ordered Hg0.4Zn0.6Se0.8Te0.2 (R3m, No. 160), under an applied pressure of 2 GPa / HSE06 / computed energy band gap 0.76 eV
intermetallic AuSnBi (C2, No. 5) / PBEsol / computed energy band gap 0.00 eV